Computed values

Ta₆FeGa₂ [P6̄2m, #189]
functional: DFT (PBEsol)
volume: 16 Å³ per atom

Pt₂Ni₅ [C2/m, #12]
functional: DFT (PBEsol)
lowest optical phonon at the zone centre (negative if imaginary): 109.0 cm⁻¹